DFT results

r2SCAN with the RPA's correction predicts that a neutral Mn vacancy in MnPt5Ge [P4/mmm] has a manganese vacancy energy E_vac with the random-phase approximation (RPA) correction of 3.65 eV.
r2SCAN with the RPA's correction gives V_Mn (q = 0) in Al1 Mn6 Si1 [P4/mmm] a manganese vacancy energy E_vac with the random-phase approximation (RPA) correction of 1.84 eV.